crystal  case  theory  remark  shortest cell length [Å]  second-longest unit-cell edge [Å]  length of the longest unit-cell vector [Å]  cell volume divided by the number of formula units [Å^3]  Δr$_{max}$ from ideal atomic positions [Å]
anatase-phase TiO$_2$ with 2 Bi substituted for Ti and 1 O atom removed in a cell of 8 formula units  lowest arrangement found, stress-free, space group P-1  r2SCAN+rVV10  not checked against measurements; the anatase cell is probably only metastable  3.739  3.880  10.418  37.65  1.24
anatase-phase TiO$_2$ with 1 Ba substituted for Ti and 1 O atom removed in a cell of 12 formula units  lowest arrangement found, stress-free, space group P1  r2SCAN+rVV10  not checked against measurements; the anatase cell is partly reconstructed  3.506  3.725  10.828  35.32  1.14
anatase cell of 16 TiO$_2$ units with 1 Al and 1 P occupying Ti positions  lowest arrangement found, stress-free, space group P1  r2SCAN+rVV10  not checked against measurements  3.714  3.795  9.618  33.89  0.63
TiO$_2$:Al,Sb (α-PbO$_2$ type, 1 Al_Ti + 1 Sb_Ti per 8 f.u.)  lowest arrangement found, stress-free, space group C2  r2SCAN+rVV10  not checked against measurements; the α-PbO2-type cell's phonons weren't tested  4.516  4.899  5.489  30.36  0.09